a-SiO2 (4.1 OH/nm²), Cl atom (in ClHf; bonded to Hf) of the adsorbed product of the step O-H* + (O)2HfCl2* → (O)3HfCl* + HCl (earlier: HfCl4 binds at O-H and loses Cl as HCl, then the grafted group loses Cl as HCl to another O-H), surface coverage 0.69 nm⁻²
functional: PBEsol ΔSCF on r2SCAN+rVV10 geometries
remark: not checked against measurements; one small patch, and a learned potential made the glass; the surface is metastable, as it has a lower form; the product may have lower forms
ΔEB(Cl 2p3/2) relative to Hf-bonded Cl in HfCl4 gas: -0.90 eV

(2×2)-O/Ru(0001) (0.25 ML, hcp hollow), Cl atom (bonded to Hf) of intact adsorbed HfCl4, surface coverage 0.99 nm⁻²
functional: PBEsol ΔSCF on r2SCAN+rVV10 geometries
remark: not checked against measurements
Cl 2p3/2 binding energy shift relative to Cl bonded to Hf in gas-phase HfCl4 (work function of the adsorbate-free surface added): -2.13 eV

amorphous HfO2 with 6.7 OH per nm², Cl atom (bonded to Al; accepting an H bond from O; one of 2 alike) of intact adsorbed AlCl3, coverage 0.84 per nm²
functional: r2SCAN ΔSCF on r2SCAN+rVV10 geometries
remark: not checked against measurements; one small patch, and a learned potential made the glass; a bond of the surface opens
ΔEB(Cl 2p3/2) relative to Al-bonded Cl in AlCl3 gas: -2.29 eV
Cl 2p3/2 XPS shift due to initial-state effects, relative to Al-bound Cl in AlCl3 vapor: -1.20 eV
final-state relaxation contribution to the Cl 2p3/2 chemical shift from chlorine bonded to aluminum in the free AlCl3 molecule: -1.09 eV

β-Si3N4(10-10) surface with 4.5 NH2 and 4.5 NH groups per nm², Cl atom (in Cl3Hf; bonded to Hf; accepting an H bond from N; one of 2 alike) of the adsorbed product of the step N-H* + HfCl4 → N-HfCl3* + HCl, surface coverage 0.76 nm⁻²
functional: PBEsol ΔSCF on r2SCAN+rVV10 geometries
remark: not checked against measurements; the product may have lower forms
ΔEB(Cl 2p3/2) relative to Hf-bonded Cl in HfCl4 gas: -3.13 eV